Calculated properties

| Crystal | Space group | System | Functional | Remark | Result |
|---|---|---|---|---|---|
| ordered In₀.₅Ga₀.₅P | Cm | +1.5% strain applied along the [100] axis | GGA-PBE | - | average volume per atom 24 Å³ per atom |
| rutile tungsten dioxide | P4₂/mnm | - | r²SCAN | doubtful | N(E) within ~0.2 eV of EF 0.214 states/eV per atom |
| Hf₄Sn₂SiGeO₁₆ | P4̄m2 | -3% strain applied along the [100] axis | PET-OMAD-S (machine-learned potential) | doubtful: the cells may differ in a second way, such as a distortion that only some of them made, so their differences needn't come from the stated change | strain energy per atom 7.650 meV/atom; σ_uniaxial (tensile > 0) -7.978 GPa |
| Mg₆CoNi₂ | P2 | under biaxial strain of +1% in the (001) plane | EAM (force field) | doubtful: it relaxed to a cell whose proportions differ from the given one's by over 8% | strain energy per atom 0.952 meV/atom; average of the two in-plane principal stresses (tension taken as positive) 0.778 GPa |
| Ti₂MoWSi₈ | C222 | - | WC | - | N(E) within ~0.4 eV of EF 0.361 states/eV per atom |
| GaAl₃P₃As | Cm | - | GGA-PBEsol | - | theoretical bandgap 1.3 eV |
| Pb₃ZrTi₂O₉ | Cmmm | at 2.5 GPa | r²SCAN | - | effective mass of electrons 0.74 m_0 |
| stumpflite (PtSb) | - | - | LDA | - | N(E) within ~0.2 eV of EF 0.484 states/eV per atom; Fermi velocity averaged over the Fermi surface 7.369 10⁵ m/s |